ordered Ta<sub>1.5</sub>Nb<sub>0.5</sub>O<sub>5</sub> (Cm); r2SCAN meta-GGA; calculated band gap: 2.36 eV
PbSnS2 (Amm2); HSE06 hybrid DFT; calculated band gap: 1.05 eV; vs experiment: PbSnS2 (Pnma): optical gap = 1.05 eV
Cu<sub>4</sub>Hg<sub>2</sub>SiGeS<sub>4</sub>Se<sub>4</sub> (P1), at a pressure of 4 GPa; OFR2; calculated band gap: 0.22 eV
AsS<sub>2</sub> (C2/m), uniaxially strained by +1% along [010]; evGW0@PBEsol; calculated band gap: 1.42 eV
CsH<sub>3</sub>Cu<sub>2</sub>S<sub>2</sub>O<sub>10</sub> (C2/m); HSE06 hybrid DFT (remark: doubtful: the k-points may have missed a band edge, or a crossing of bands); calculated band gap: 0.18 eV
ZrSnSe4 (Imm2); r2SCAN meta-GGA; calculated band gap: 0.49 eV
Ga6AlInAs7Sb (Cm), -1% uniaxial strain along [001]; vdW-DF2 (remark: doubtful: the gap is so narrow that the bands may be crossed or inverted); calculated band gap: 0.06 eV
CaMgNiGa<sub>2</sub> (P4/mmm); LAK; calculated band gap: 0.00 eV